lanthanum tantalum iridium silicide La2TaIr4Si3 in P-4m2 | r2SCAN | 5d-projected electron count per Ir site in the occupied bands 8.0 | occupied Ir 5d band centre relative to EF -3.45 eV | 3p-projected electron count per Si site in the occupied bands 2.8 | occupied Si 3p band centre relative to EF -4.07 eV
barium calcium arsenide BaCaAs2 in P-62m | r²SCAN+rVV10 | ΔEf -1.26 eV atom⁻¹
Rb2PoI6 in I4/m | r²SCAN+rVV10 | me* in the ab plane 0.60 m₀ | me*[001] 0.48 m₀
intermetallic CuAgGa2 in R3m | r2SCAN | Cu–Ga nearest-neighbor distance 2.56 Å | Ag–Ga nearest-neighbor distance 2.81 Å
Zr2OsPdSb2 in I-42d | r2SCAN | electron DOS effective mass 1.4 m₀ | effective DOS Nc (T = 300 K) 4.1e+19 per cm³ | energy separation between the two lowest conduction bands 0.00 eV | valence-band hole effective mass 1.3 m₀ | density-of-states mass md* for holes 4.7 m₀ | NV (300 K) 2.6e+20 per cm³
Y2RhIrGa4 in Amm2 | r2SCAN | R at λ = 450 nm 45 % | R at λ = 550 nm 51 % | R at λ = 633 nm 55 % | R at λ = 650 nm 55 %
cobalt rhodium arsenide CoRhAs in P4/nmm | r2SCAN | ΔEf -0.26 eV atom⁻¹
intermetallic Sc2Ni9Sn in P4/mmm | r2SCAN | total ms (with SOC) 1.32 μB per formula unit
intermetallic Ba2PtSn in P21/m | r2SCAN | density of states at the Fermi energy 0.095 per eV per atom
Tl3HBr4 in Pmn21 | r²SCAN+rVV10 | volume per atom 30.5 Å³/atom
lithium copper manganese selenide LiCu3MnSe4 in P-43m | r2SCAN | main component Vzz of the EFG tensor at Se -3.90 ×10²¹ V/m² | asymmetry parameter of the electric field gradient at Se 0.00
intermetallic Mg5AuIn4 in P4/mmm | r2SCAN | interband contribution to ε2 at 0.5 eV 30 | interband contribution to ε2 at 0.75 eV 25 | interband contribution to ε2 at 1 eV 41 | interband contribution to ε2 at 1.25 eV 48 | interband contribution to ε2 at 1.5 eV 21 | interband contribution to ε2 at 2 eV 14